At the DFT-r2SCAN level, fluorine incorporated in place of oxygen in an amorphous Ga-Zn-O network (Ga-to-Zn ratio of 1 to 5) (at an O site originally bonded to Ga at 1.80 Å, Zn at 1.89 Å, Zn at 1.98 Å, Fermi level at the conduction band minimum, against ½F2 and ½O2) (remark: a learned potential made the glass; not checked against measurements; one site in one model) shows a formation energy (charge +1) of -0.86 eV.